Simulation summary

Q: What does r2SCAN give for an O atom (bonded to 1 In, 1 Ga and 2 Zn at 1.84 to 2.33 Å) in a-InGaZnO (In:Ga:Zn = 2:1:2) (pristine structure from quench run 4) (remark: such values missed their lab check; a learned potential made the glass)?
A: The ¹⁷O quadrupolar coupling constant C_Q is -3.88 MHz and the asymmetry η_Q of the quadrupole coupling tensor is 0.56.

Q: What does r2SCAN+rVV10 give for a surface Si atom (bonded to 3 Co and 2 Si, and to C of the adsorbate; 0.1 Å below the adsorbate-free surface's top heavy atom; one of 2 alike) beside intact adsorbed C2H4 on (111)-oriented CoSi2 with a bare surface ending in the atomic planes Si, Co, Si (0.91 nm⁻² coverage)?
A: The shortest Si–Co bond is 2.35 Å, the length of the longest silicon–cobalt bond is 2.40 Å, the min. Si-Si bond distance is 2.49 Å, the longest Si-Si bond distance is 2.51 Å and the distance from surface Si to the bonded C atom of the adsorbate is 1.94 Å.

Q: What does RPBE//rev-vdW-DF2 give for the cleavage of adsorbed SiBrI into adsorbed SiBr and one I adatom on the Si-terminated (021) face of TiSi2 in the C49 structure (lattice constants ordered a < c < b) (remark: the saddle has no imaginary mode on a rigid slab)?
A: The activation barrier relative to the adsorbed reactant is 0.01 eV.

Task: estimate the optB88-vdW//rev-vdW-DF2 result for N2 adsorbed on Al-terminated θ-CuAl2(001) (remark: the same calculation in rev-vdW-DF2 missed its lab check on binding energies; the surface itself rearranges).
Answer: ΔG_ads (harmonic approximation, 200 °C, 10 Pa) 0.59 eV, ΔG_ads (harmonic approximation, 300 °C, 10 Pa) 0.84 eV and ΔG_ads (harmonic approximation, 400 °C, 10 Pa) 1.09 eV

Task: estimate the RPBE//rev-vdW-DF2 result for the elementary step HCOOH* + O* → HCOO* + OH* on Ru(0001) (remark: not checked against measurements).
Answer: surface reaction energy ΔE, each adsorbate in its own cell -0.19 eV

Q: What does r2SCAN give for an interstitial Cu atom (Cu_i) in molybdenum hemicarbide in Pbcn, No. 60 (remark: not checked against measurements)?
A: The E_sol(Cu) vs. bulk Cu is 3.86 eV.

Q: What does rev-vdW-DF2 give for Mo(HN(CH3)2)(N(CH3)2)(NH) adsorbed on Mo/N-terminated β-Mo2N(001)?
A: The sum of net atomic Bader charges over the adsorbate is -0.40 e, the work function change upon adsorption at one adsorbate per 1.08 nm² is -1.51 eV and the top harmonic vibrational frequency of the adsorbed species is 3399 cm⁻¹.

Task: estimate the r2SCAN-D4//ωB97X-D3(BJ) result for the gas-phase ion-pair formation e⁻ + GaMe2(CH2tBu) → GaMe(CH2tBu)⁺ + CH3⁻ + e⁻ (remark: not checked against measurements).
Answer: thermochemical threshold at 0 K 8.75 eV

Q: What does HSE06 on r2SCAN geometries give for an In atom (bonded to 5 O; 2.49 Å from the defect) at an O vacancy (charge +2; the missing O was bonded to 3 In; nearest metals In at 2.3 Å, In at 2.5 Å, In at 2.7 Å, Ga at 3.2 Å and Ga at 3.6 Å) in amorphous InGaZnO4 of low density (4.75 g/cm³) (remark: such values missed their lab check, which had only other elements; a learned potential made the glass)?
A: The quadrupole coupling constant C_Q of ¹¹⁵In is -240 MHz.

Q: What does r2SCAN-D4//ωB97X-D3(BJ) give for the gas-phase dissociative electron attachment e⁻ + GeCl2(OH) → GeCl2 + OH⁻ (remark: not checked against measurements)?
A: The thermochemical threshold at 0 K is 0.69 eV.

Q: What does collision theory for hard spheres 5 Å across give for the gas-phase oxidative addition Rh(EtCp)(CO) + HCl → RhH(EtCp)Cl(CO) (remark: not checked against measurements; no saddle was found, and the real rate may be far lower; may be far slower at low pressure)?
A: The decadic logarithm of an upper limit on the reaction rate constant in cm³ per molecule per second at 100 °C in the high-pressure limit is -9.4, the decadic logarithm of an upper limit on the reaction rate constant in cm³ per molecule per second at 200 °C in the high-pressure limit is -9.4, the decadic logarithm of an upper limit on the reaction rate constant in cm³ per molecule per second at 300 °C in the high-pressure limit is -9.3 and the decadic logarithm of an upper limit on the reaction rate constant in cm³ per molecule per second at 400 °C in the high-pressure limit is -9.3.

Q: What does HSE06 ΔSCF on r2SCAN+rVV10 geometries give for a Cl atom (bonded to Ta) of intact adsorbed TaCl5 on amorphous HfO2 with 6.7 OH per nm² (coverage 0.84 per nm²) (remark: its lab check passed, but had no case like this; one small patch, and a learned potential made the glass; a bond of the surface opens)?
A: The E_B(Cl 2p3/2) (adsorbate-free surface E_vac = 0, calibrated to one experimental line) is 203.79 eV.

Task: estimate the PBE0-D3(BJ)//ωB97X-D3(BJ) result for the loss of SiH3 from ZnH(SiH3) to give ZnH in the gas phase (remark: not checked against measurements).
Answer: D_0 2.84 eV

Task: estimate the PBEsol result for F diffusion along the Σ3(111)[1-10] symmetric tilt GB in bcc Mo (remark: the same calculation in r2SCAN missed its lab check).
Answer: energy penalty for substitutional occupancy by F relative to its most stable state there 0.30 eV and interstitial fluorine energy relative to the most stable fluorine state there 0.00 eV

Task: estimate the transition-state theory on ωB97M-V//r2SCAN+rVV10 result for the reaction O-H* + HfCl4 → O-HfCl3* + HCl at a full inhibitor layer of (3-aminopropyl)triethoxysilane (bound by APTES + H* → SiC7H18NO2* + C2H6O; 1.4 per nm²) on amorphous SiO2 with 4.1 OH/nm² (surface cell area 1.45 nm², p = 10 Pa) (remark: not checked against measurements; from a constrained structure, not a true saddle; one patch of a glass that a learned potential made; the products lie above the transition state; the slab has a lower form; with estimated vibrations).
Answer: activation energy for reaction out of the adsorbed state from the Arrhenius equation at 250 °C 0.12 eV, lg(k/s⁻¹) for the reaction starting from the adsorbed state, 250 °C 12.0 and log10 of the reactive uptake coefficient at 250 °C 0.0

Task: estimate the ωB97M-V//ωB97X-D3(BJ) result for gaseous Nb(NtBu)(NEt2)3 (name: (tert-butylimido)tris(diethylamido)niobium (TBTDEN)).
Answer: N 2p contribution to the orbital from which the electron is removed in vertical ionisation 78 %, H 1s contribution to the orbital from which the electron is removed in vertical ionisation 10 %, C 2p contribution to the orbital from which the electron is removed in vertical ionisation 8 % and root-mean-square radius of the orbital emptied on vertical ionisation 2.5 Å

Task: estimate the RPBE result for v_Au-mediated Cu_Au diffusion in fcc gold (path: the lowest for long-range travel) (remark: a rival form or path lies close; the same calculation in PBEsol missed its lab check).
Answer: activation volume for migration (positive when the barrier increases with pressure) 3.3 Å^3, dE_m/dε for in-plane biaxial strain, (111) plane (ε > 0 in tension, min. over orientations) -21 meV/%, strain derivative of the migration barrier for biaxial strain in the (111) plane (tensile positive), maximum over orientations -7 meV/%, lowest (signed) strain coefficient of the migration energy among orientations, under uniaxial tension along [100] -31 meV/% and max. dE_m/dε over orientations (uniaxial stress ∥ [100], tensile ε > 0) 13 meV/%

Q: What does ωB97M-V//ωB97X-D3(BJ) give for gaseous MoCl(CO)5 (name: pentacarbonylchloromolybdenum) (remark: not checked against measurements; far from the other functionals)?
A: The adiabatic ionization potential is 7.66 eV.

Q: What does PBEsol + Landauer transport give for W at the Σ11 (113) symmetric tilt boundary about [1-10] in fcc Cu (Cu-site substitution, solute areal density 1.18 nm⁻²) (remark: the same calculation in r2SCAN missed its lab check on pure metals' clean boundaries; may not be converged)?
A: The Δγ_GB (specific resistance change from the clean GB) is 0.395 fΩ m², the RA is 0.460 fΩ m², the mean reflection coefficient for electrons is 34.4 % and the specific Landauer conductance (per unit area) is 0.7464 ×10¹⁵ S/m².

Task: estimate the scalar-relativistic Hartree-Fock result for a two-atom system of uncharged C and Zr in free space (lowest state found, referenced to the free atoms) (remark: not checked against measurements).
Answer: potential energy of interaction with the atoms 1.5 Å apart 0.250 eV

Q: What does CCSD(T)//ωB97X-D3(BJ) give for the polar dissociation of an isolated InBr3 molecule to InBr2⁺ and Br⁻ by electron impact (remark: not checked against measurements)?
A: The thermochemical threshold at 0 K is 7.70 eV.

Q: What does r2SCAN+rVV10 give for the reaction [C4H12NSi]* + Ru(tmm)(CO)3 → [C4H12NSi]Ru(tmm)(CO)2* + CO (Ru(tmm)(CO)3 = tricarbonyl(trimethylenemethane)ruthenium) at a full inhibitor layer of bis(dimethylamino)dimethylsilane (bound by SiMe2(NMe2)2 + H* → SiC4H12N* + C2H7N; 1.8 per nm²), less one molecule per cell, on amorphous Al2O3 with 7.2 OH/nm² (cell footprint 1.11 nm²) (remark: an unconfirmed saddle; one patch of a glass that a learned potential made; the slab has a lower form)?
A: The Bader atomic charge of the N atom taking part in the reaction, at the transition state is -1.44 e, the Bader atomic charge of the Ru atom taking part in the reaction, at the transition state is 0.89 e and the Bader atomic charge of the C atom taking part in the reaction, at the transition state is 1.12 e.

Q: What does optB88-vdW//rev-vdW-DF2 give for the elementary step MoO2Br2* → MoO2Br* + Br* on the Si termination of tetragonal MoSi2(112) at 12.1 nm⁻² O precoverage (1.24 nm² of surface per periodic cell) (remark: this method puts whole depositions too far uphill; the surface itself rearranges; the layer rearranges into a higher form than its reference, and a lower one may exist; it may split as it lands; the layer has a lower arrangement that the search missed; may include a further rebuilding of the surface)?
A: The surface reaction energy ΔE, each adsorbate in its own cell is 0.14 eV.

Task: estimate the r2SCAN result for CsCl-type ScAl(110) carrying a lone H adsorbate in every surface cell (slab cell with in-plane area A = 128 Å^2) (remark: the bare face reconstructs in this cell).
Answer: mean Al–H bond distance across the interface between added atoms and substrate 1.91 Å and mean Sc–H bond distance across the interface between added atoms and substrate 2.04 Å